Calculated properties

pristine (110) facet of W, ordered monolayer of the alcohol C4H10O (R-OH → RO* + ½ H2, R = butyl), 3.54 molecules per square nanometre, with 1 in the computational cell | BEEF-vdW on rev-vdW-DF2 geometries (remark: this kind of calculation missed its lab check; such changes were mostly too negative) | change in work function on coating: -1.96 eV